crystal  symmetry  case  functional  remark  workfunction [eV]
(010)-oriented TiCrH surface  Amm2  6.4 Å slab  DFT-PBE  doubtful  3.69
(111)-oriented L12 Pt₃Mn surface  -  4.5 Å slab  DFT-r2SCAN  -  5.10
NbMoSe₄  Cm  nanosheet, 2 ML  vdW-DF-cx  -  5.62
scandium monogermanide (ScGe)  Cmcm  (010) surface plane, 10.1 Å slab  DFT (LDA)  -  3.12